1. N4 Ti3 Zr1 (space group Cmmm, No. 65): PBEsol formation energy -1.88 eV/atom
2. Br1 Li1 O2 Te1 (space group P2_1/m, No. 11): r2SCAN formation energy -1.34 eV/atom
3. As1 Ca1 Ni2 Si1 (space group I4mm, No. 107): r2SCAN formation energy -0.71 eV/atom
4. Cu1 Dy2 Rb1 Se4 (space group Cmcm, No. 63): r2SCAN formation energy -1.76 eV/atom
5. Ni17 Zr2 (space group P6_3/mmc, No. 194): r2SCAN formation energy -0.15 eV/atom
6. RbBiO2 (space group C2/c): r2SCAN formation energy -1.46 eV/atom
7. α-potassium aluminium hydride: r2SCAN formation energy -0.27 eV/atom; vs observed: formation enthalpy -183.7 kJ/mol, or -0.3173 eV/atom (single crystal, 298 K)
8. HgTeO3 (mercuric tellurite) (space group P-1, No. 2): r2SCAN formation energy -0.82 eV/atom; vs observed: HgTeO3 (phase not stated): formation enthalpy -441.62 kJ/mol, or -0.91542 eV/atom
9. L12 NiPt3: r2SCAN formation energy -0.09 eV/atom
10. InGaAlSb3 (space group Imm2): r2SCAN+rVV10 formation energy -0.20 eV/atom
11. Ni2 Sb1 Sc5 (space group I4/mcm, No. 140): r2SCAN formation energy -0.57 eV/atom
12. N6 Si2 Sr5 (space group C2/c, No. 15): r2SCAN formation energy -1.20 eV/atom
13. Ga1 Nb2 O8 V1 (space group P2_12_12, No. 18): r2SCAN formation energy -2.66 eV/atom
14. HfZrO4 (hafnium zirconate) (space group I4_1md, No. 109), NSP calculation: r2SCAN formation energy -3.72 eV/atom
15. S3 Zr2 (space group P2_1/m, No. 11), NSP calculation: r2SCAN formation energy -1.87 eV/atom
16. HoCrO3 (holmium orthochromite) (space group Pnma, No. 62): r2SCAN formation energy -3.25 eV/atom
17. VO(SeO3) (vanadyl selenite) (space group P2_1/c, No. 14): r2SCAN formation energy -1.69 eV/atom
18. Li4 P2 Sr1 (space group R-3m, No. 166): r2SCAN formation energy -0.96 eV/atom
19. Al1 Co1 F5 (space group Immm, No. 71): HSE06 formation energy -3.18 eV/atom
20. Ge1 N1 Ti6 (space group R-3m, No. 166): r2SCAN formation energy -0.71 eV/atom
21. Ge4 Na1 Pt6 (space group P-6m2, No. 187): PBEsol formation energy -0.48 eV/atom
22. YPtCu (space group Cmcm): r2SCAN formation energy -0.86 eV/atom
23. Ca3Sn2O7 (space group Cmc21): HSE06 formation energy -2.41 eV/atom
24. Ca1 Li2 Se4 Si1 (space group I-42m, No. 121): r2SCAN+rVV10 formation energy -1.32 eV/atom
25. Au2 Ba1 Se4 Si1 (space group I222, No. 23): r2SCAN formation energy -0.87 eV/atom
26. Ca7 Ge3 N2 (space group Cmmm, No. 65): r2SCAN formation energy -0.86 eV/atom
27. C1 Mn6 (space group Cmcm, No. 63): r2SCAN formation energy 0.02 eV/atom
28. Na4SnO4 (sodium orthostannate) (space group P-1, No. 2): r2SCAN formation energy -1.71 eV/atom
29. SrGa4O7 (space group C2/c): r2SCAN formation energy -2.30 eV/atom
30. rhombohedral perovskite barium cerium oxide: r2SCAN formation energy -3.42 eV/atom; vs observed: BaCeO3 (Pnma): formation enthalpy -1686.5 kJ/mol, or -3.4959 eV/atom (298.15 K, calorimetry)
31. Ba3 Ca1 F2 N2 (space group Cm, No. 8): r2SCAN formation energy -2.00 eV/atom
32. CuGaTeS (space group Cc): HSE06 formation energy -0.54 eV/atom